First-principles data

ωB97M-V//PBE0-D3(BJ) run on gas-phase reaction SiEt4 → SiEt3 + Et finished: bond dissociation enthalpy at 298 K = 376.9 kJ/mol, Gibbs energy of reaction at 298 K and 1 bar = 314 kJ/mol, Gibbs energy of reaction at 500 K and 1 bar = 271 kJ/mol, Gibbs energy of reaction at 700 K and 1 bar = 228 kJ/mol
r2SCAN-D4//PBE0-D3(BJ) run on the gas-phase reaction SeI → Se + I (remark: spin-orbit coupling is treated only roughly) finished: bond dissociation enthalpy at 298 K = 204.3 kJ/mol
ωB97M(2)//PBE0-D3(BJ) run on gas-phase reaction GeH2Me2 → GeHMe2 + H finished: bond dissociation enthalpy at 298 K = 359.4 kJ/mol
CCSD(T)//PBE0-D3(BJ) run on gas-phase reaction MoF3 → MoF2 + F finished: bond dissociation enthalpy at 298 K = 521.4 kJ/mol
r2SCAN-D4//PBE0-D3(BJ) run on gas-phase reaction GaMe2(OiPr) → GaMe2 + OiPr (remark: not checked against measurements) finished: bond dissociation enthalpy at 298 K = 383.1 kJ/mol
ωB97M(2)//PBE0-D3(BJ) run on the gas-phase reaction InH3(NMe3) → InH3 + NMe3 (remark: this method missed its lab check) finished: bond dissociation enthalpy at 298 K = 94.7 kJ/mol
ωB97M-V//PBE0-D3(BJ) run on gas-phase reaction GaCl3(NH2Me) → GaCl3 + MeNH2 (remark: this method missed its lab check) finished: bond dissociation enthalpy at 298 K = 146.0 kJ/mol, Gibbs energy of reaction at 298 K and 1 bar = 100 kJ/mol, Gibbs energy of reaction at 500 K and 1 bar = 68 kJ/mol, Gibbs energy of reaction at 700 K and 1 bar = 36 kJ/mol
CCSD(T)//PBE0-D3(BJ) run on the gas-phase reaction Ga(SMe)3 → Ga(SMe)2 + SMe (remark: not checked against measurements) finished: bond dissociation enthalpy at 298 K = 330.2 kJ/mol
ωB97M-V//PBE0-D3(BJ) run on gas-phase reaction TiF(OH)3 → TiF(OH)2 + OH (remark: not checked against measurements) finished: bond dissociation enthalpy at 298 K = 427.2 kJ/mol, Gibbs energy of reaction at 298 K and 1 bar = 378 kJ/mol, Gibbs energy of reaction at 500 K and 1 bar = 346 kJ/mol, Gibbs energy of reaction at 700 K and 1 bar = 315 kJ/mol
r2SCAN-D4//PBE0-D3(BJ) run on gas-phase reaction NH2Br → NH2 + Br (remark: not checked against measurements) finished: bond dissociation enthalpy at 298 K = 203.3 kJ/mol
CCSD(T)//PBE0-D3(BJ) run on gas-phase reaction SnCl3I → SnCl3 + I finished: bond dissociation enthalpy at 298 K = 239.0 kJ/mol
PBE0-D3(BJ) run on gas-phase reaction MoO2(OMe)2 → MoO2(OMe) + OMe (remark: not checked against measurements) finished: bond dissociation enthalpy at 298 K = 389.4 kJ/mol, reaction entropy at 298 K and 1 bar = 180 J/(mol K)